Vanadium on the Ta site (site 1 of 2) in ordered TaW0.5Mo0.5S4 in P3m1 (1 in 6) was studied in HISS, where its largest spin moment on one atom equals 1.834 μB.
Within PBEsol, FePtO3 in Cmmm is found to have a largest spin moment on one atom of 3.688 μB.
Au_{Ni} in Ni2VPO7 in Cm (1 in 6) was studied in PBEsol, where its largest spin moment on one atom equals 1.564 μB.
Mn3Al9Si in P63/mmc was studied in LDA (remark: doubtful: the moment doesn't fit the electron count, so bands are partly filled on this k-mesh), where its largest spin moment on one atom equals 0.888 μB.
Cs2CuMnI3Cl3 in Fmm2 was studied in LDA+U, where its largest spin moment on one atom equals 4.430 μB.
Within HSE06, CoCuF6 in C2/m is found to have a largest spin moment on one atom of 3.251 μB.
Within HSE06, BaVSn2F8 in P-1 is found to have a largest spin moment on one atom of 2.432 μB.
Mo_{Zr} in monoclinic ZrO2 in P2_1/c (1 in 8) was studied in r2SCAN (remark: doubtful), where its largest spin moment on one atom equals 1.246 μB.
the BaFeRhAs2(100) surface in I-4m2 (4.0 Å film) was studied in PBEsol, where its largest spin moment on one atom equals 2.199 μB.
MnTe2S6 in C2/m was studied in B3LYP, where its largest spin moment on one atom equals 3.295 μB.
A 2D sheet of MnSbTe in P3m1 (2 layers) was studied in HISS, where its largest spin moment on one atom equals 4.056 μB.
Within HSEsol, the (010) surface of Mn2ZrWO8 in Cmmm (10.5 Å film) (remark: not the ground state) is found to have a largest spin moment on one atom of 3.529 μB.
the RbEuS2(11-20) surface in R-3m (8.3 Å film) was studied in HISS (remark: doubtful: the result may have an error that comes from the set-up or the analysis), where its largest spin moment on one atom equals 6.111 μB.
Within HSE06, LiCu3MnSe4 in P-43m is found to have a largest spin moment on one atom of 3.913 μB.
Within r2SCAN, Re_{Ta} in Sr2ScTaO6 in C2/m (1 in 4) (remark: doubtful: two programs disagree under PBEsol) is found to have a largest spin moment on one atom of 1.039 μB.
Within HSE06, the B2 UAs(110) surface (7.3 Å film) (remark: doubtful: the result may have an error that comes from the set-up or the analysis) is found to have a largest spin moment on one atom of 2.519 μB.
Within HSE06, SnCuCr4Se8 in I-4m2 is found to have a largest spin moment on one atom of 3.119 μB.
the TiRuFeGe(110) surface in F-43m (4.2 Å film) was studied in LDA, where its largest spin moment on one atom equals 0.971 μB.
Within HSE06, HfVO4 in Pmmm is found to have a largest spin moment on one atom of 0.939 μB.
the La2NiPtO6(010) surface in P2_1/c (11.3 Å film) was studied in HSE06, where its largest spin moment on one atom equals 1.629 μB.
L12 FePd3 in Pm-3m was studied in PBEsol, where its largest spin moment on one atom equals 3.328 μB. In the lab, it shows an ordered moment of 2.86 μB (for Fe, ordered alloy, neutron diffraction).
Within HSE12, SrLaNiO4 in I4mm is found to have a largest spin moment on one atom of 1.262 μB.
Within r²SCANh, CsOsF6 in R-3m is found to have a largest spin moment on one atom of 2.338 μB and a median energy of the optical transitions of 11.02 eV.
Within HSE06, Mn_{Ti} in Ti2PtCuAl2 in P-6m2 (1 in 16) is found to have a largest spin moment on one atom of 4.316 μB.